Formula & Space group & Method & Result \\
\hline
Sr-Au compound Sr$_{3}$Au & P4/mmm, #123 & r²SCAN & average Bader charge of Sr 0.62 e; average Bader charge of Au -1.86 e \\
La-Ni-Au compound LaNi$_{4}$Au$_{8}$ & I4/mmm, #139 & r²SCAN & average Bader charge of La 1.78 e; average Bader charge of Ni 0.25 e; average Bader charge of Au -0.35 e \\
As1 Sc3 Te2 & C2/m, #12 & r²SCAN & average Bader charge of Sc 1.58 e; average Bader charge of As -1.97 e; average Bader charge of Te -1.38 e \\
As1 Ni1 P1 & Pmn2$_{1}$, #31 & r²SCAN & average Bader charge of Ni 0.13 e; average Bader charge of As 0.05 e; average Bader charge of P -0.18 e \\